Simulation summary

r²SCAN+U run on NaV2O5 in Pmn21 finished: magnetic moment = 0.0 μB per atom
DFT (r2SCAN) run on tetragonal BrHSr in P4/nmm, No. 129 finished: H 1s electron count per atom (filled states) = 1.7, occupied H 1s band centre relative to the VBM = -0.72 eV, Br 4p electron count per atom (filled states) = 5.8, occupied Br 4p band centre relative to the VBM = -2.05 eV